Computed values

Na$_2$WTcO$_6$ (space group P$\bar{1}$) was studied in r2SCAN, where its magnetic moment equals 0.0 μ_B/atom.

Within r²SCANh, Mg$_2$MnO$_3$ (space group P$\bar{3}$m1) is found to have a magnetic moment of 0.0 μ_B/atom.

LiMgH$_3$ (space group R3c) was studied in r2SCAN, where its magnetic moment equals 0.0 μ_B/atom.

Fe9Co4Si3 (space group Fm-3m) was studied in r2SCAN, where its magnetic moment equals 1.7 μ_B/atom.

Within PBE, DyPd2Ga (space group P63/mmc) (remark: 4f moments left out) is found to have a magnetic moment of 0.0 μ_B/atom.

Ta$_3$Ni$_4$Be$_3$Si$_2$ (space group C2/m) was studied in r2SCAN, where its magnetic moment equals 0.0 μ_B/atom.

Within r²SCAN+rVV10, ScC$_2$O$_4$Br$_3$ (space group C2/m) is found to have a magnetic moment of 0.0 μ_B/atom.

Gd$_2$Re$_2$I (space group P6$_3$/mmc) was studied in r²SCAN+rVV10 (remark: the magnetic order is undecided), where its magnetic moment equals 2.9 μ_B/atom.

Tl$_2$Pt$_3$S$_4$ (space group Fmmm) was studied in r²SCAN+rVV10, where its magnetic moment equals 0.0 μ_B/atom.

CsPtSn (space group F$\bar{4}$3m) was studied in r2SCAN, where its magnetic moment equals 0.0 μ_B/atom.

Within r²SCAN+rVV10, Sr$_3$Zn$_2$O$_4$I$_2$ (space group I4/mmm) is found to have a magnetic moment of 0.0 μ_B/atom.

Rh$_2$MnPb (space group Fm$\bar{3}$m) was studied in r²SCAN+rVV10, where its magnetic moment equals 1.3 μ_B/atom. In experiments on Rh2MnPb (Fm-3m), the saturation moment per atom is 1.03 μB (L2_1).